Calculated properties

formula & case & functional & remark & result \\
\hline
reaction Si$_3$H$_8$* + Cl* → SiH$_3$SiH$_2$SiH$_2$* + HCl* on Si-terminated NbSi$_2$(10$\bar{1}$2) precovered with 9.1 Cl per nm² & surface cell area 1.53 nm² & RPBE//rev-vdW-DF2 & the surface itself rearranges; an adsorbed state may be short-lived; it may split as it lands; the layer rearranges into a higher form than its reference, and a lower one may exist; the layer has a lower arrangement that the search missed; the barrier may be too high, as the path starts above the reactants' lowest state; the search may have missed a lower arrangement of the layer; may include a further rebuilding of the surface & reaction barrier referenced to the separately adsorbed reactants 3.34 eV \\
baddeleyite-type HfO$_2$ & $\mathrm{Cu_{i}}$-$\mathrm{C_{O}}$ associate, defect charge -1, O site with CN = 4, host d(O–Hf) = 2.14–2.25 Å & r²SCAN & such values missed their lab check, which had only other elements; the frozen core may make Hf's shifts 10 to 20% too large & initial-state Hf 4f BE shift vs. pristine bulk (one atom at 2.2 Å from the defect center, lower-valued of 2 distinct environments there) -0.86 eV; initial-state chemical shift of the hafnium 4f binding energy, referenced to the perfect lattice, for the atom with the higher value of 2 distinct kinds lying 2.2 Å from the centre of the defect -0.58 eV; initial-state Hf 4f BE shift vs. pristine bulk (one atom, 2.3 Å from defect center) -0.76 eV; initial-state Hf 4f BE shift vs. pristine bulk (one atom, 3.1 Å from defect center) -0.74 eV; initial-state Hf 4f BE shift vs. pristine bulk (one atom, 3.3 Å from defect center) -0.08 eV; initial-state Hf 4f BE shift vs. pristine bulk (one atom, 3.6 Å from defect center) -0.03 eV \\
AlP (space group F-43m) doped with 7.6×10²⁰ cm⁻³ Mg occupying 3.12% of the Al sublattice & periodic dopants in charge state q = 0, undoped lattice parameters from r2SCAN, w/o SOC & TASK on r2SCAN geometries & not checked against measurements & theoretical E$_C$ − E$_V$ of the undoped host 2.491 eV \\
fluorite CaF$_2$ & migration of the Al interstitial, path: the lowest for long-range travel, charge +1 & r²SCAN & a rival form or path lies close; not checked against measurements & volume of migration, defined as +∂E$_m$/∂p 3.2 Å3; lowest slope of migration energy vs. tensile biaxial strain in the (001) plane among hop orientations -39 meV/%; dE_m/dε for in-plane biaxial strain, (001) plane (ε > 0 in tension, max. over orientations) -20 meV/%; lower limit over orientations of the slope of hopping barrier versus tensile strain, uniaxial loading along [110] -93 meV/%; max. dE_m/dε over orientations (uniaxial stress ∥ [110], tensile ε > 0) 73 meV/% \\